Simulation summary

According to HSE06-D3(BJ)//r2SCAN+rVV10, the reaction O-AlMe(OiPr)* + H2O + H2O → O-Al(OH)(OiPr)* + CH4 + H2O (co-reactant's ligand exchange; following O-H* + AlMe2(OiPr) → O-AlMe(OiPr)* + CH4; the grafted Al is bonded to one O and one OH of the surface) on α-cristobalite SiO2(101) with 4.9 single silanols per nm² (1.63 nm² cell) (remark: not checked against measurements) has a co-adsorption energy of the two molecules in the initial state, with negative values meaning binding of -1.56 eV, an energy of the separated products relative to the separated reactants of -1.30 eV, a reaction energy from separated reactants to separated products, best site found of -1.39 eV, an energy of reaction from isolated reactants to adsorbed products, before any product desorbs of -2.05 eV and a combined desorption energy of both gas-phase products of 0.75 eV.

At the ωB97M-V//r2SCAN+rVV10 level, the etch step (*N)2(*NH)SiF + HF(g) + H2O(g) → (*N)(*NH)SiF2 + *NH + H2O(g) (HF breaking the Si-N back bond (to *N), with H2O as the proton's relay) on β-Si3N4(0001) with 6.0 × 10^14 cm⁻² OH and 6.0 × 10^14 cm⁻² NH (1.50 nm² supercell) (remark: not checked against measurements; the surface is metastable, as it has a lower form) shows a total co-adsorption energy of the two molecules in the initial state, negative for binding of -1.08 eV, a ΔE (separated reactants → separated products) of -0.06 eV, an overall reaction energy at the most favorable site found, separated reactants to separated products of -0.17 eV and an energy of reaction from the isolated reactants to the adsorbed products, without desorption of -0.58 eV.

According to RPBE//r2SCAN+rVV10, the etch step (*Ge)2(*SiH)Ge(OH) + H2O(g) + H2O(g) → (*Ge)2Ge(OH)2 + *SiH2 + H2O(g) (H2O breaking the Ge-Si dimer bond, with a second H2O as the proton's relay) on Si0.5Ge0.5(100)(2×1) with one H per dimer atom (1.22 nm² supercell) (remark: not checked against measurements; one random arrangement of the alloy) has a total co-adsorption energy of the two molecules in the initial state, negative for binding of -0.31 eV, a ΔE (separated reactants → separated products) of 0.22 eV, an energy of reaction from the isolated reactants to the adsorbed products, without desorption of 0.30 eV and a product desorption energy of -0.07 eV.

At the ωB97M-V//r2SCAN+rVV10 with a CCSD(T) cluster correction level, the etch step (*Si)SiCl3 + HF(g) + H2O(g) → *SiH + H2O(g) + SiCl3F(g) (HF breaking the last Si-Si back bond, with H2O as the proton's relay) on Si(111) capped by a monolayer of H, one on each topmost Si (1.15 nm² supercell) (remark: not checked against measurements) shows a total co-adsorption energy of the two molecules in the initial state, negative for binding of -0.70 eV, a ΔE (separated reactants → separated products) of -0.93 eV, an energy of reaction from the isolated reactants to the adsorbed products, without desorption of -1.36 eV and a desorption energy of the two gaseous products together of 0.42 eV.